DFT results

Compound  Case  Theory  Remark  Isotropic ³¹P hyperfine coupling a [MHz]  Axial ³¹P hyperfine coupling b (A∥ = a + 2b) [MHz]
GaP  O_P-Mg_Ga complex, charge -1, spin 1/2, about Cs symmetry, nucleus: P with 4 Ga at 2.35 to 2.36 Å, 5.95 Å from the atom with the most spin, mean of 2 alike  DD-PBE0 on HSE06 geometries  the isotropic part lacks core polarization  67.6  5.75